When SiH3 on N(CH3)2/Mo(110) at a precoverage of 4.5 N(CH3)2/nm² (surface cell area 1.12 nm²) is calculated with rev-vdW-DF2 (remark: the layer rearranges into a higher form than its reference, and a lower one may exist), the shortest interfacial Si–Mo bond, adsorbate Si to surface Mo is 2.44 Å, the shortest interfacial H–Mo bond, adsorbate H to surface Mo is 1.84 Å and the length of the longest Si-H bond within the adsorbed species is 1.78 Å. When the etch reaction LaCl3(s) + 2 Hhfac(g) → LaCl(hfac)2(g) + 2 HCl(g) of LaCl3(s) [P63/m] is calculated with r2SCAN+rVV10, the overall reaction energy per atom removed is 2.49 eV. When single K atom on freestanding 1H-TaS2 monolayer with one S vacancy in the top S layer (relaxed adsorption geometry, approach from above) is calculated with rev-vdW-DF2 (remark: the same calculation in r2SCAN+rVV10 missed its lab check), the height above the mid-plane of the sheet is 2.80 Å. When an O atom (bonded to 2 In, 1 Ga and 1 Zn at 1.89 to 2.43 Å) in amorphous InGaZnO4 (cooled at 3 K/ps) (defect-free, quenched sample 2) is calculated with r2SCAN with semicore states (remark: such values missed their lab check; a learned potential made the glass), the ¹⁷O quadrupolar coupling constant C_Q is 2.79 MHz. When scission of surface-bound CHOH into surface-bound CH and OH on the N/Ti termination of TiN(100) is calculated with optB88-vdW//rev-vdW-DF2 (remark: the same calculation in rev-vdW-DF2 missed its lab check), the activation barrier relative to the adsorbed reactant is 0.27 eV. We ran r2SCAN+rVV10 + transition-state theory with a kT/h prefactor on a Si dangling bond backed by two C and one N near the nitrided SiO₂/4H-SiC(11-20) interface (0.6 Å into the 4H-SiC from interface 1, total charge 0, reaction: Si-H + H′2 → Si-H′ + HH′) (remark: one path at one site in one model; an end point may not be fully relaxed; the same calculation in HSE06 missed its lab check) and found that its log10(k_forward [s⁻¹]), ZPE included, at 125 °C is -12.8, its log10(k_forward [s⁻¹]), ZPE included, at 400 °C is -2.0, its log10(k_reverse [s⁻¹]) at 125 °C, incl. ZPE is -8.5 and its log10(k_reverse [s⁻¹]) at 400 °C, incl. ZPE is 0.5. When the W(110)/TaSi2(0001) (bcc/C40) heterostructure (bottom-up sequence, lattice matching 11:4 (surface cells), largest strain 1.9%, in-plane rotation of close-packed rows 11° per successive crystal) is calculated with PBEsol + Landauer transport (remark: the same calculation in r2SCAN missed its lab check on sharp joins of pure metals; an idealized interface), the ASR (area-specific resistance) is 2.83 fΩ m², the mean electron reflectivity seen from the lower W is 76.3 %, the R̄ (incident from the upper TaSi2) is 41.0 % and the Landauer conductance per unit cross-sectional area is 0.2074 ×10¹⁵ S/m². We ran CCSD(T)//ωB97X-D3(BJ) on the gas-phase dissociative electron attachment e⁻ + MoCp(CO) → MoCp⁻ + CO (remark: not checked against measurements; some of this molecule's thresholds have a large triples correction; a ground state's spin is unsure) and found that its thermodynamic threshold energy at 0 K is 1.16 eV. When interstitial H (charge +1; 0.2 Å into the GaN from the interface at the N face (000-1) of GaN; nearest its centre are H at 0.0 Å, N at 1.0 Å and Ga at 1.9 Å) in a stack of epitaxial Al0.25Ga0.75N on GaN(0001) with no misfit strain relaxation is calculated with PBEsol on HSE06 geometries (remark: atoms' shifts narrowly missed their lab check; one small model of the interface; the alloy is an ordered stand-in), the defect-induced initial-state N 1s core-level shift for one atom 1.0 Å from the defect center is 0.71 eV, the defect-induced initial-state Ga 2p core-level shift for one atom 1.9 Å from the defect center is 1.18 eV, the average initial-state Ga 2p BE shift due to the defect for 3 atoms 2.4 Å from its center is 0.36 eV, the average initial-state N 1s BE shift due to the defect for 3 atoms 2.7 Å from its center is 0.59 eV, the average initial-state N 1s BE shift due to the defect for 6 atoms 3.3 Å from its center is 0.31 eV and the average initial-state Ga 2p BE shift due to the defect for 2 atoms 3.4 Å from its center is 0.33 eV. We ran HSE06-D3//r2SCAN+rVV10 on adsorbed PH3 on a bare β-Ga2O3 (010) surface (molecular adsorption, coverage 0.73 nm⁻²) (remark: not checked against measurements; the surface is metastable, as it has a lower form) and found that its adsorption energy, defined as E(adsorbate/surface) − E(surface) − E(free adsorbate) is -1.28 eV. We ran r2SCAN+rVV10//rev-vdW-DF2 on SiCl2* on Ni/Si-terminated NiSi(111) precovered with 3.5 Cl*/nm² (surface cell area 1.16 nm²) (remark: the same calculation in rev-vdW-DF2 missed its lab check on clean surfaces) and found that its energy of adsorption (negative = exothermic) is -2.26 eV and its change in adsorption energy relative to the clean surface (positive = weaker binding) is 0.54 eV. We ran rev-vdW-DF2 on O-for-S substitution in suspended single-layer penta-PdS2 (remark: such values missed their lab check) and found that its charge-state transition level (0/-1) referenced to the VBM is 1.64 eV, its charge-state transition level (0/-1) under the CBM is -0.34 eV and its CTL (0/-1) w.r.t. vacuum is -4.14 eV. When amorphous In-Ga-Zn oxide (In:Ga:Zn = 5:1:6) (defect-free) is calculated with HSE06 on r2SCAN geometries (remark: such values missed their lab check; a learned potential made the glass), the site-averaged absolute NQCC (C_Q) of O-17, mean across 4 quenched structures is 3.04 MHz, the ¹⁷O ⟨abs(C_Q)⟩ (min over 4 quenched cells) is 2.79 MHz, the highest per-sample mean magnitude of the ¹⁷O nuclear quadrupole coupling constant C_Q across 4 quenched samples is 3.21 MHz, the scatter (1σ) of the mean size of the quadrupole coupling C_Q of ¹⁷O (over 4 quenched samples) is 0.18 MHz, the mean size of the quadrupole coupling C_Q of ⁶⁷Zn (mean over 4 quenched samples) is 20.9 MHz and the mean size of the quadrupole coupling C_Q of ⁶⁷Zn (lowest of 4 quenched samples) is 20.6 MHz. When an isolated pair of neutral N and P atoms (lowest electronic state found, the interaction energy over the bare nuclei's repulsion) is calculated with scalar-relativistic r2SCAN (remark: not checked against measurements), the Coulomb screening function at an internuclear distance of 0.35 Å is 0.174, the Coulomb screening function at an internuclear distance of 0.4 Å is 0.141, the Coulomb screening function at an internuclear distance of 0.45 Å is 0.115, the Coulomb screening function at an internuclear distance of 0.5 Å is 0.0954, the Coulomb screening function at an internuclear distance of 0.6 Å is 0.0686 and the Coulomb screening function at an internuclear distance of 0.7 Å is 0.0512. We ran PBEsol on r2SCAN geometries on the As PKA in GaAs [F-43m] (one simulation of a primary knock-on atom with 4 bonds to gallium, 0 K cell of 144 atoms, launched with 10.9 eV roughly 3° off [-1-1-1] and 3° from head-on toward a bonded neighbor, launch line passing 0.1 Å from the gallium atom 2.5 Å ahead) (remark: not checked against measurements) and found that its maximum potential energy along the trajectory relative to the perfect crystal is 7.67 eV. We ran transition-state theory on optB88-vdW//r2SCAN+rVV10 on tricarbonyl(cycloheptatriene)molybdenum adsorbed on a full inhibitor layer of acetylacetone (enol) (bound by Hacac + NH2* → C5H7O2* + NH3; 3.4 per nm²) on a-Si3N4 surface bearing 4.3 NH2 groups and 4.3 NH groups per nm² (in-plane cell area 1.16 nm², pressure of the gas 10 Pa) (remark: not checked against measurements; one patch of a glass that a learned potential made; the slab has a lower form; with estimated vibrations) and found that its log10 of the equilibrium site occupancy (fraction of sites) by the intact molecule at 250 °C, neglecting reactions is -7.1.